DFT results

| Compound | Space group | System | Functional | Remark | Result | experiment |
|---|---|---|---|---|---|---|
| PtCu6Al7 | P2/m, no. 10 | - | BEEF-vdW | - | volume 14 Å³/atom | - |
| ScAlO3 | P21/m | - | hybrid DFT (HSE06) | - | lattice constant a 5.155 Å; lattice constant b 3.234 Å; lattice constant c 7.428 Å; density 3.371 g/cm³; mean distance to the nearest neighbour 1.846 Å; β of the conventional cell 107.4 ° | ScAlO3 (perovskite, Pnma): density = 4.28 g/cm³ |
| RbBaCl3 | P4/mbm, no. 127 | - | PBE0 | - | calculated band gap 6.6 eV | - |
| Rh3Au | Pm-3m, no. 221 | - | MACE-MPA-0 (machine-learned potential) | - | shear modulus (Hill average) 89.79 GPa; Young's modulus (Hill average) 235.2 GPa; elastic constant C11 284.6 GPa; elastic constant C12 167.1 GPa; elastic constant C44 119.3 GPa; Poisson's ratio (Hill average) 0.310 | - |
| NiHgF6 | R-3, no. 148 | - | DFT (PBEsol) | - | elastic constant C33 66.24 GPa; elastic constant C44 25.14 GPa; Poisson's ratio (Hill average) 0.315; longitudinal speed of sound in a polycrystal 2.928 km/s; transverse speed of sound in a polycrystal 1.522 km/s; elastic Debye temperature 217.5 K | - |
| Li2YScTe4 | P2/m, no. 10 | - | hybrid DFT (HSE06) | - | calculated band gap 1.4 eV | - |
| Sc2RhCu | Fm-3m, no. 225 | - | DFT (PBEsol) | - | calculated band gap 0.0 eV | - |
| SrCu2O3 | Pmmn, no. 59 | -0.8% isotropic strain within the (010) plane | PET-MAD-S 1.6 (machine-learned potential) | - | volume 13 Å³/atom | - |
| SrSnOSe2 | P212121 | - | DFT (PBEsol) | - | hole mass (harmonic mean over directions) 0.555 m_e | - |
| Gd2HgPtAl8Ge4 | C2/m | - | DFT (PBEsol) | - | density of states within about 0.4 eV of the Fermi level 0.638 states/eV per atom; spin polarisation near the Fermi level -62.29 %; largest spin moment on one atom 6.946 μB | - |
| Sr2MgH6 | P-3m1 | - | hybrid DFT (HSE06) | doubtful | mean electron effective mass 0.39 m_e | - |
| SrRh2SiGe | I4mm, no. 107 | - | hybrid DFT (HSE06) | - | density of states within about 0.2 eV of the Fermi level 0.220 states/eV per atom; shear modulus (Hill average) 70.66 GPa; Young's modulus (Hill average) 169.0 GPa; energy relative to the Cm structure -2.45 meV/atom; Poisson's ratio (Hill average) 0.196; longitudinal speed of sound in a polycrystal 5.115 km/s | - |
| BaSrYNbO6 | I-4, no. 82 | - | DFT (r2SCAN) | - | calculated smallest direct gap 3.753 eV | - |
| Pb4CdSe2Te3 | R3m | - | hybrid DFT (HSE06) | - | lattice constant a 4.445 Å; lattice constant c 54.30 Å; density 7.945 g/cm³; mean distance to the nearest neighbour 3.096 Å | - |
| Ti6Al2O | P-3m1 | at 9 GPa | DFT (r2SCAN) | - | lattice constant a 5.672 Å; lattice constant c 4.588 Å; density 4.640 g/cm³; mean distance to the nearest neighbour 2.224 Å; shortest distance from Ti to its first shell of neighbours 2.067 Å; longest distance from Ti to its first shell of neighbours 2.067 Å | - |
| YbPt5 | Cm | - | DFT (r2SCAN) | - | density of states within about 0.4 eV of the Fermi level 0.882 states/eV per atom | - |
| ordered Sn0.25Si0.75 | P-4m2, no. 115 | - | MACE-MPA-0 (machine-learned potential) | - | elastic constant C44 37.13 GPa; Poisson's ratio (Hill average) 0.312; Vickers hardness (empirical estimate) 4.807 GPa; longitudinal speed of sound in a polycrystal 5.760 km/s; transverse speed of sound in a polycrystal 3.010 km/s; elastic Debye temperature 347.7 K | - |
| MgLaAu2Zn2 | C2/m | - | r2SCAN+SOC | - | formation energy -0.6 eV/atom | - |
| La2Cu2CSi2 | C2/m, no. 12 | - | DFT (PBEsol) | - | calculated band gap 0.0 eV | - |
| ordered PtTe0.5Se0.5 | P4/mmm, no. 123 | - | MACE-MPA-0 (machine-learned potential) | - | formation energy -0.1 eV/atom | - |
| MgSc2Se2S2 | C2 | - | hybrid DFT (HSE06) | - | volume 28 Å³/atom | - |
| La2Cr2CSi2 | I4/mmm, no. 139 | - | DFT (LDA) | - | elastic constant C33 64.87 GPa; elastic constant C44 31.17 GPa; Poisson's ratio (Hill average) 0.189; longitudinal speed of sound in a polycrystal 4.728 km/s; transverse speed of sound in a polycrystal 2.929 km/s; elastic Debye temperature 372.1 K | - |
| W3Ru2Ni | P4/mmm, no. 123 | - | DFT (PBEsol) | - | bulk modulus 309 GPa | - |
| LaN2 | Fm-3m, no. 225 | - | hybrid DFT (HSE06) | - | calculated band gap 0.0 eV | - |